When Mg2CaSb2(0001) in P-3m1 (15.2 Å thick film) is calculated with HSE06@PBE, the computed band gap is 1.89 eV. When CdZnMgO3 in Cm is calculated with PBE+D3, the formation energy is -1.85 eV per atom. We ran HSE06@PBE on GeSi5N8 in Pm and found that its computed widest gap near the Fermi level is 5.637 eV and its computed gap between filled and empty levels is 5.637 eV. We ran revPBE+D3(BJ) on hexagonal Rb3Sb(0001) in P6_3/mmc (11.1 Å thick film) and found that its electron affinity is 1.60 eV. In the lab, Rb3Sb (cubic) shows an electron affinity of 1.2 eV (p-type). When ordered NiSi0.5Ge0.5(010) in Pmc2_1 (17.0 Å thick film) is calculated with DFT (r2SCAN) (remark: doubtful: it includes the strain energy of another functional's geometry), the surface energy is 2.19 J/m². When an isolated sheet of BiTeCl in P6_3mc (4L) is calculated with PBE+D3, the cleavage energy is 0.37 J/m². We ran DFT-PBE on zinc-blende InP and found that its bulk modulus is 60 GPa. As measured, it has a bulk modulus of 72.5 GPa. We ran PBE+D3 on γ-CuBr in F-43m (remark: doubtful: it includes the strain energy of another functional's geometry) and found that its formation energy is -0.32 eV per atom. Measurements on it find a formation enthalpy of -25.1 kcal/mol (sphalerite, 298 K). When ordered K2Se1.5S1.5 in P1 is calculated with PET-MAD-S 1.6 (machine-learned potential), the shear modulus (Hill average) is 8.73 GPa, the Young's modulus (Hill average) is 22.34 GPa, the highest zone-centre vibration of the computed cell is 452.8 cm⁻¹, the energy of mixing from K2S3 and K2Se3 in the Cmc21 structure is 24.61 meV/atom, the Poisson's ratio (Hill average) is 0.279 and the longitudinal speed of sound in a polycrystal is 3.225 km/s. We ran HSE03 on the (010) surface of SnO2 in Pbca (9.7 Å film) and found that its ionization potential is 9.20 eV. In experiments on SnO2 (P42/mnm), the ionisation energy is 8.6 eV. We ran DFT-PBE on an isolated sheet of Al3InSc2S3Te6 (remark: doubtful: the cell and its end members may not have kept one structure) and found that its energy of mixing from InAlSTe2 and ScAlSTe2 as such sheets is 1.680 meV/atom. When AlGa2As2Sb(010) in Cm (4.2 Å thick film) is calculated with DFT-PBE, the computed smallest direct gap is 1.561 eV. We ran EAM (force field) on AuCo3 in Pm-3m and found that its volume is 12.6 Å³ per atom. We ran DFT-PBEsol on zinc-blende InSb(110) in F-43m (13.9 Å thick film) and found that its computed smallest direct gap is 0.461 eV. Experimentally, bulk InSb (sphalerite, F-43m) has a band gap of 0.18 eV (at Γ). We ran DFT (r2SCAN) on a neutral O vacancy in ThOS in P4/nmm (24-atom cell, from the pure elements) and found that its formation energy is 6.34 eV. We ran PBE+D3(BJ) on an isolated sheet of 3R-MoSe2 (5L) and found that its hole mass (harmonic mean over directions) is 0.873 m_e. We ran PBE+D3(BJ) on GeSiC(010) in Imm2 (3.4 Å thick film) and found that its surface energy is 1.08 J/m². We ran PBE+D3(BJ) on an isolated sheet of ordered W0.75Mo0.25S1.5Se0.5 in Cm (1L) and found that its mean distance to the nearest neighbour is 2.426 Å, its height between the outermost atoms is 3.306 Å, its lattice constant a is 6.378 Å and its lattice constant b is 11.03 Å. When TaTiGe2Si2 in C2 is calculated with vdW-DF (remark: doubtful: it includes the strain energy of another functional's geometry), the formation energy is -0.13 eV per atom. We ran DFT-PBEsol on GaAuTe2 in R3m and found that its density of states within about 0.2 eV of the Fermi level is 0.269 states/eV per atom. We ran optB88-vdW on CdAu in R-3m (remark: doubtful: it includes the strain energy of another functional's geometry) and found that its formation energy is -0.07 eV per atom. In the lab, CdAu (phase not stated) shows a formation enthalpy of -9.28 kcal/mol (298.15 K). We ran DFT-PBE on the (11-20) surface of InGaNAs in R3m (3.7 Å film) and found that its mean distance to the nearest neighbour is 2.111 Å, its distance between the film's outermost nuclei is 3.011 Å and its shortest distance between two atoms is 1.881 Å. When Ga2ScAlO6 in P1 is calculated with hybrid DFT (HSE06), the computed band gap is 4.89 eV. We ran HSE06@PBE on HfO2(100) in P4_2/nmc (5.4 Å thick film) and found that its ionization potential is 6.01 eV. When SnCu2Ag(010) in P2_1/m (9.0 Å thick film) is calculated with DFT (LDA), the computed band gap is 0.00 eV. We ran DFT (r2SCAN) on the (101) surface of Mg4SiGe in P4/mmm (10.9 Å film) and found that its electron affinity is 2.64 eV. We ran PET-MAD-S 1.6 (machine-learned potential) on ordered Ge1.5Si1.5N4 in P-6 and found that its formation energy is -0.74 eV per atom. We ran RPBE on an isolated sheet of PbO in P4/nmm (4L) and found that its electron affinity is 2.49 eV. When the neutral N vacancy (next to 6 Sc) in Sc5YN6 in C2/m (36-atom supercell) is calculated with DFT (r2SCAN), the computed widest gap near the Fermi level is 0.307 eV and the computed gap between filled and empty levels is 0.000 eV. When C54 TiGe2(100) (6.3 Å thick film) is calculated with PW91, the density of states within about 0.2 eV of the Fermi level is 0.909 states/eV per atom. We ran DFT-PBE on a neutral Zr-on-Hf antisite (site 2 of 2) in Hf3ZrO8 in I-42m (24-atom cell, from the pure elements) (remark: doubtful: it includes the strain energy of another functional's geometry) and found that its formation energy is 0.27 eV. When the (11-20) surface of In2GaAs2Sb in P3m1 (6.5 Å film) is calculated with WC, the electron affinity is 4.48 eV.